Calculations on lutetium orthoniobate (LuNbO4) (space group P-4m2, #115) (at 12 GPa) with HSE06@PBE yield a theoretical VBM–CBM gap of 3.9 eV. Calculations on AuIn2Sb2 (space group P-3m1, #164) (at 1 GPa) with PBEsol yield a theoretical VBM–CBM gap of 0.0 eV.